{"compound": "O-doped Σ9 (221)[1-10] symmetric tilt grain boundary in fcc Ir", "system": "1.13 at/nm² of solute", "method": "r2SCAN", "remark": "this method missed its lab check", "strongest-binding-site segregation energy, relative to the most stable site in bulk Ir (negative if bound) [eV]": -0.85}
{"compound": "in-plane Co diffusion at the Ir(111)/TiN(111) coincidence interface (Ti-terminated TiN)", "system": "16:13 coincidence cell, rotation angle 13.9°, TiN strained by 0.8% and 0.8%", "method": "PBEsol", "remark": "the same calculation in r2SCAN missed its lab check; an idealized interface", "E_seg relative to the most stable bulk Ir site (negative = bound) [eV]": -0.15}
{"compound": "Th diffusion along the coherent interface of Ir(111) with Ru(0001)", "system": "1:1 lattice match, 0° rotation, strains of 0.5% and 0.5% in Ru", "method": "PBEsol", "remark": "the same calculation in r2SCAN missed its lab check; an idealized interface", "E_seg relative to the most stable bulk Ir site (negative = bound) [eV]": -0.03}